Calculated properties

Task: estimate the SevenNet-l3i5 (machine-learned potential) result for Fe1 V2 in P-3m1, No. 164 (at 2.5 GPa) (remark: without LO-TO splitting).
Answer: highest phonon wavenumber at q = 0 (without LO–TO splitting) 312 cm⁻¹

Q: What does rVV10 give for S1 Se3 Sn1 V1 in Cm, No. 8 (remark: doubtful: it relaxed to a cell whose proportions differ from the given one's by over 8%; without LO-TO splitting)?
A: The highest phonon wavenumber at q = 0 (without LO–TO splitting) is 276 cm⁻¹.